Simulation summary

Formula & Space group & Case & Functional & Remark & Formation enthalpy [eV atom⁻¹] & observed \\
\hline
Mn2Ni4HgSi & R-3m, #166 & - & SevenNet-l3i5 (machine-learned potential) & - & -0.16 & - \\
ordered Hf0.5Zr0.5S2 & P-1, #2 & - & r²SCAN+rVV10 & doubtful: it includes the strain energy of another functional's geometry & -1.87 & - \\
Li3SbS4 & P-43m & - & MACE-MPA-0+D3(BJ) (machine-learned potential) & - & -0.80 & - \\
WSnS2Se2 & P3m1, #156 & - & r²SCAN+rVV10 & doubtful: it includes the strain energy of another functional's geometry & -0.39 & - \\
NbMoSe4 & P-6m2, #187 & - & optB88-vdW & - & -0.74 & - \\
NiFe7N2 & P4/mmm, #123 & - & r²SCAN & doubtful: it includes the strain energy of another functional's geometry & -0.06 & - \\
MnAs & Pnma, #62 & - & PET-OMat-S (machine-learned potential) & - & -0.29 & MnAs (P63/mmc): formation enthalpy -14 kcal/mol, or -0.304 eV/atom (298 K) \\
ordered PbZr0.5Ti0.5O3 & P4/mmm, #123 & P4/mmm before relaxation & r²SCAN & - & -2.62 & - \\
Al2NCl & P3m1, #156 & - & rVV10 & - & -0.81 & - \\
CoAg & P63/mmc, #194 & - & GGA-PBEsol & - & 0.46 & - \\
LiNiGa4 & I4/mcm, #140 & - & GGA-PBE & - & -0.24 & - \\
Hf6TaSi7 & C2/m, #12 & - & RPBE & doubtful: it includes the strain energy of another functional's geometry & -0.47 & - \\
CdBr2 & P-3m1, #164 & - & PBE+D3(BJ) & - & -1.07 & CdBr2 (hexagonal): formation enthalpy -316.2 kJ/mol (298 K) \\
TiCr3O6 & R3, #146 & - & r²SCAN & doubtful: it includes the strain energy of another functional's geometry & -2.57 & - \\
CoCu & R-3m & - & GGA-PBE & - & 0.13 & - \\
CsPbI2Br perovskite & P4/mmm & - & r²SCAN+D3(BJ) & - & -1.47 & - \\
SrSnZr2O6 & Pmm2, #25 & - & MACE-MPA-0 (machine-learned potential) & - & -2.97 & - \\
BaMgPt6O8 & Pm-3, #200 & - & GGA-PBE & - & -0.92 & - \\
BaAg2Al & R-3m, #166 & - & GGA-PBEsol & - & -0.24 & - \\
NbVP2 & Imm2, #44 & - & GGA-PBEsol & - & -0.98 & - \\
TiSi3C4 & R3m, #160 & - & r²SCAN+rVV10 & doubtful: it includes the strain energy of another functional's geometry & -0.28 & - \\
WTiC2 & P-6m2, #187 & - & GGA-PBE & - & -0.39 & - \\
AuSn & R-3m, #166 & - & PBE+D3 & - & -0.16 & AuSn (NiAs type, P63/mmc): formation enthalpy -30.1 kJ/mol (298 K) \\
YScInN3 & C2/m, #12 & C2/m ordered phase, 71% dissimilar pairs & GGA-PBEsol & - & -1.22 & - \\
La2Ru3Fe3Si4 & P2/m, #10 & - & vdW-DF-cx & doubtful: it includes the strain energy of another functional's geometry & -0.53 & - \\
Ti4InAl3 & Cmmm & - & revTPSS & doubtful: it includes the strain energy of another functional's geometry & -0.36 & - \\
ordered Hf0.5Zr0.5N & P4/mmm, #123 & - & rSCAN & doubtful: it includes the strain energy of another functional's geometry & -2.00 & - \\
ordered Sc0.25Ga0.75N & Pm-3m, #221 & - & SevenNet-0 (machine-learned potential) & - & -0.55 & - \\
Pb2BiTaO6 & P4/mmm & - & GGA-PBE & - & -1.47 & - \\
MgB2I8 & P-3m1, #164 & - & r²SCAN & doubtful: it includes the strain energy of another functional's geometry & -0.34 & - \\
ZrAu2 & I4/mmm, #139 & - & GGA-PBE & - & -0.61 & - \\
TaTi3Si8 & Pmm2, #25 & - & RPBE & - & -0.46 & - \\